DFT results

With GGA-PBEsol, we obtain for rhombohedral Ga3In2AsSb4 (R3m) a bulk modulus K of 50 GPa.
Calculations on trigonal Al2LaScSi2 (P-3m1) with HSE yield a bulk modulus K of 86 GPa.
With PET-OMat-S (machine-learned potential), we obtain for cubic Rb2CsAs (Fm-3m) a bulk modulus K of 12 GPa.
Calculations on tetragonal SnNbTi2 (P4/mmm) with GGA-PBEsol yield a bulk modulus K of 132 GPa.
With HSE, we obtain for tetragonal InSrBa2 (P4mm) a bulk modulus K of 13 GPa.
Calculations on Ba3CaSe4 (Pm-3m) with PET-OMAD-S (machine-learned potential) yield a bulk modulus K of 40 GPa.
With PET-OMat-S+D3(BJ) (machine-learned potential), we obtain for Sr2SCl2 (R-3m) a bulk modulus K of 24 GPa.
With N12, we obtain for CdAl2GeN4 (I-42m) a bulk modulus K of 186 GPa.
Calculations on orthorhombic Mo2BaO4 (Imma) with GGA-PBEsol yield a bulk modulus K of 129 GPa.
Calculations on orthorhombic V2ZrC (Cmcm) with GGA-PBEsol yield a bulk modulus K of 207 GPa.
With GGA-PBEsol, we obtain for rhombohedral Zn6MgSe6Te (R3m) a bulk modulus K of 59 GPa.
With GGA-PBEsol, we obtain for monoclinic MgSbSe2Br (C2/m) a bulk modulus K of 32 GPa.
Calculations on tetragonal NbTiSb (I4mm) with MACE-MPA-0 (machine-learned potential) yield a bulk modulus K of 148 GPa.
With GGA-PBEsol, we obtain for rhombohedral Mg2SrP2O8 (R-3) a bulk modulus K of 75 GPa.
Calculations on orthorhombic titanium orthosilicate (Cmmm) with rigid-ion Morse (force field) yield a bulk modulus K of 268 GPa.
With GGA-PBEsol, we obtain for monoclinic In6Hf4ZnMg (C2/m) a bulk modulus K of 96 GPa.